First-principles data

We ran HISS on interstitial H near the interface of orthorhombic Hf0.5Zr0.5O2(100) on amorphous SiO2 (4.1 Å into the orthorhombic Hf0.5Zr0.5O2 from interface 1, bonded to 1 O at charge +1, bonded to 1 Hf + 1 Zr at charge -1) (remark: one site in one model; a metastable level in HSE06; the H stays a proton, with its electrons on the stack's own atoms; the same calculation in HSE06 missed its lab check) and found that its E(+1/0) − Ev, orthorhombic Hf₀.₅Zr₀.₅O₂ is 5.93 eV and its E(0/-1) − Ev, orthorhombic Hf₀.₅Zr₀.₅O₂ is 3.20 eV.